DFT results

Q: What does optB88-vdW on rev-vdW-DF2 geometries give for an ordered monolayer of the carboxylic acid C12H24O2 (R-COOH → RCOO* + H*, R = undecyl, H* on a surface anion) on WO$_{3}$(001) (monoclinic, clean surface) (1.84 molecules/nm², 1 per cell) (remark: this kind of calculation missed its lab check; such changes were mostly too negative; protons moved, so the layer isn't quite the equation's product)?
A: The Φ$_{coated}$ − Φ$_{uncoated}$ (step in E$_{vac}$ at zero band bending) is -1.29 eV.

Task: estimate the r2SCAN on HSE06 geometries result for an interstitial fluorine atom paired with an interstitial fluorine atom in c-indium sesquioxide (charge -1, spin 1/2, about C1 symmetry, nucleus: In with 6 O at 2.11 to 2.24 Å, 4.64 Å from the atom with the most spin).
Answer: local spin population from Voronoi analysis 0.001 electrons

Task: estimate the RPBE result for Mn solute at the (11$\bar{2}$2)[1$\bar{1}$00] symmetrical tilt grain boundary in hcp Ru (0.95 nm² per solute atom) (remark: the same calculation in r2SCAN missed its lab check).
Answer: solute binding energy at the most stable site relative to a substitutional site in bulk Ru, negative if bound -0.08 eV

Q: What does LC-ωPBE-D3(BJ)/SMD//B3LYP-D4 with no outer waters give for the aqueous conversion of [Ni(HO2)2(H2O)4] (octahedral, triplet, ligand bound by 2 O, protonated at O ×2) to [Ni(HO2)2(H2O)3] (square pyramidal, triplet, ligand bound by 2 O, protonated at O ×2) (balanced by liquid water; ligand, in any protonation state: peroxide) (remark: not checked against measurements)?
A: The ΔG° at 25 °C is 3.1 kJ mol⁻¹.

Q: What does LAK on r2SCAN geometries give for an O atom (bonded to 3 In and 1 Zn; 2.96 Å from the defect) at an O vacancy holding one H (charge +1; as H on metal; the missing O was bonded to 1 In, 1 Ga and 1 Zn; nearest metals Ga at 1.8 Å, Zn at 1.9 Å, In at 2.2 Å, Zn at 3.2 Å and Ga at 3.2 Å) in amorphous InGaZnO4 (cooled at 270 K/ps) (remark: such values missed their lab check; a learned potential made the glass)?
A: The ¹⁷O NMR quadrupolar coupling parameter C_Q is 1.75 MHz.

Q: What does ωB97M-V without VV10//ωB97X-D3(BJ) give for gaseous Fe(allyl) (name: (allyl)iron) (remark: a ground state's spin is unsure)?
A: The permanent dipole moment is 1.07 D.

Q: What does RPBE//r2SCAN+rVV10 give for a neutral P atom on Si's site in H-passivated Si(001)-(2×1) (2.36 nm² surface cell) (remark: r2SCAN+rVV10 missed its lab check)?
A: The surface-layer segregation energy, referenced to the ninth layer, negative if favourable is 0.25 eV, the segregation energy from the ninth to the second atomic layer, negative if favourable is 0.01 eV, the segregation energy from layer 9 to layer 3 (between dimer rows), negative if favorable is 0.24 eV, the layer-9-to-layer-3 segregation energy, beneath-dimer-row position, negative values favour segregation is -0.07 eV, the E$_{seg}$, 9th → 4th layer, between dimer rows (negative if favorable) is 0.15 eV and the E(layer 4, under a dimer row) − E(layer 9) is -0.08 eV.

Q: What does r2SCAN+rVV10 give for a fluorine-terminated MgO(111) slab with 13.1 bridging F per nm², modified by substituting 2 F for each of 3.3 O atoms per nm² (0.92 nm² surface cell) (remark: a rebuilt layer, which a real surface needn't reach; from a provisional projection)?
A: The average ICOHP between added F and its bonded Mg neighbors (4 in all, at least one more than 0.6 Å above it) is -1.04 eV and the mean fluorine–magnesium bond order from ICOBI for added fluorine that is 4-fold coordinated by magnesium and sits over 0.6 Å below at least one of those atoms is 0.08.

Task: estimate the r²SCAN result for a single H substituting for one O in amorphous In–W oxide of composition In:W = 14:1 (charge state -1, H bonded to W (1.76 Å) and In (2.30 Å), closest O 2.29 Å away from H) (remark: a learned potential made the glass; this method's wavenumbers just missed their lab check).
Answer: harmonic ν$_{max}$ of H 1702 1/cm and H Bader charge -0.40 e

Q: What does PBEsol give for wurtzite ZnS, 180° domain wall, (10$\bar{1}$0) wall plane (IDB* wall with zigzag geometry) (remark: not checked against measurements)?
A: The domain wall formation energy per unit area is 155.4 mJ/m², the domain-wall sideways-motion barrier per unit area (entire wall advancing one step) is 255.2 mJ/m² and the polarisation change across the domain wall is 129.0 μC/cm2.

Q: What does ωB97X-D3(BJ) give for gaseous IrCl3(NH2) (name: amidotrichloroiridium)?
A: The ZPE is 0.849 eV, the minimum harmonic frequency ω$_{min}$ is 73 1/cm and the highest harmonic vibrational frequency is 3622 1/cm.

Task: estimate the binary-encounter-Bethe (BEB) theory on Hartree-Fock orbitals with an ωB97M-V threshold result for gaseous Si(NMe2)3(OEt) (name: tris(dimethylamino)(ethoxy)silane) (remark: not checked against measurements).
Answer: total ionisation cross section σ$_{ion}$ for 50 eV electrons 29.8 Å², total ionisation cross section σ$_{ion}$ for 70 eV electrons 32.1 Å², total ionisation cross section σ$_{ion}$ for 100 eV electrons 31.6 Å², total ionisation cross section σ$_{ion}$ for 200 eV electrons 25.4 Å², total ionisation cross section σ$_{ion}$ for 500 eV electrons 15.0 Å² and total ionisation cross section σ$_{ion}$ for 1000 eV electrons 9.12 Å²

Q: What does r²SCAN give for interstitial H next to interstitial O in diamond cubic Si [Fd-3m] (charge +1) (remark: such values missed their lab check; one k-point can split like atoms by about 0.3 eV; the frozen core may make Si's shifts 10 to 20% too large)?
A: The Si 2p binding energy shift relative to defect-free bulk in the initial-state approximation (single atom 5.3 Å from the defect centre) is 0.33 eV.

Q: What does transition-state theory on r2SCAN+rVV10 give for the reaction Si-O + HF → Si-F + H-O of one molecule with one Si-O bond in SiO$_{2}$ (amorphous, ordinary density, from bond switching) (for one representative 1.62 Å Si–O bond, attacked Si coordinated by 4 O, leaving O by 2 Si, Si–O–Si angle 157°) (remark: not checked against measurements; the glass is a bond-switching model; may be several orders of magnitude too high; no tunnelling or back reaction)?
A: The log10 rate coefficient (s⁻¹, molecule already at the bond, 25 °C) is -13.7 and the lg r at 25 °C (reaction frequency r per bond in s⁻¹, gas uptake equilibrated at 1 bar) is -14.9.

Q: What does r2SCAN+rVV10 give for a 6-atom Cu cluster on TiN(111) capped by 1 ML F occupying the N sites of the following layer (lowest-energy flat-lying configuration) (remark: an idealized termination)?
A: The d$_{min}$(Cu-Cu) in the cluster is 2.30 Å, the closest contact with a surface F atom is 2.68 Å, the cluster charge by Bader (QTAIM) partitioning is 0.20 e, the net Hirshfeld spin moment of the cluster is 0.0 Bohr magnetons and the cluster–support adhesion energy, E$_{adh}$ (gas-phase cluster fixed in the adsorbed geometry as reference, positive for binding) is 0.83 eV.

Q: What does optB88-vdW//rev-vdW-DF2 give for an adlayer of NO on Si/Ti-terminated C54-TiSi2(131) (axes a < b < c) (1.11 nm² cell) (remark: not checked against measurements; at best metastable in rev-vdW-DF2)?
A: The mean adsorption energy per adsorbate at 9.0 per nm² (negative values mean binding) is -2.47 eV.